DFT results

ωB97M-V//r²SCAN+rVV10 run on a-SiO₂ with a surface OH coverage of 4.1 per nm², Mo(CO)6 adsorbed on a full inhibitor layer of (dimethylamino)dimethyl(octyl)silane (bound by SiMe2(nOct)(NMe2) + H* → SiC10H23* + C2H7N; 2.8 per nm²), less one molecule per cell,, 1.45 nm² surface unit cell (remark: not checked against measurements; a better pose may have been missed; one patch of a glass that a learned potential made; the reference layer relaxed to a lower form; the slab has a lower form) finished: molecular adsorption energy (negative if bound) = -0.58 eV
transition-state theory on optB88-vdW//r²SCAN+rVV10 run on bare ruthenium(0001), tricarbonyl(trimethylenemethane)ruthenium adsorbed on a full inhibitor layer of phenol (bound by phenol → C6H5O* + ½ H2; 2.5 per nm²), 1.57 nm² surface unit cell (remark: not checked against measurements; with estimated vibrations) finished: Arrhenius parameter Ea of molecular desorption at 250 °C = 0.59 eV, log10 of the molecular desorption rate constant in s⁻¹ at 150 °C = 10.5, log10 of the molecular desorption rate constant in s⁻¹ at 250 °C = 11.9, log10 of the molecular desorption rate constant in s⁻¹ at 350 °C = 12.8